Computed values

formula & symmetry & case & functional & remark & result \\
\hline
monoclinic HfO2 & P2_1/c, #14 & interstitial Ni (Ni_i), q = +1, S = 1/2, approximately Ci symmetry & HSE06 hybrid DFT & - & combined contribution of all hafnium atoms to the net spin magnetisation -0.03 electrons; combined contribution of all nickel atoms to the net spin magnetisation 0.90 electrons; combined contribution of all oxygen atoms to the net spin magnetisation 0.12 electrons \\
ZrHfO4 & Pc, #7 & La replacing Zr (LaZr), polar o-phase, (001) planes stacked Hf/Zr/Hf/Zr, q = +2, spin state S = 3/2, local symmetry ~C1 & HSE06 hybrid DFT & a lower, rearranged state exists; the ground state is unsure; the defect's images may have set the spin's place & combined contribution of all hafnium atoms to the net spin magnetisation -0.04 electrons; combined contribution of all lanthanum atoms to the net spin magnetisation 0.04 electrons; combined contribution of all oxygen atoms to the net spin magnetisation 3.06 electrons; combined contribution of all zirconium atoms to the net spin magnetisation -0.06 electrons \\
HfSiO4 & I41/amd & P on Si's site, charge -2, spin 1/2, about C1 symmetry & HSE06 hybrid DFT & this charge is never the stable one & combined contribution of all hafnium atoms to the net spin magnetisation 0.05 electrons; combined contribution of all oxygen atoms to the net spin magnetisation 0.39 electrons; combined contribution of all phosphorus atoms to the net spin magnetisation 0.51 electrons; combined contribution of all silicon atoms to the net spin magnetisation 0.05 electrons \\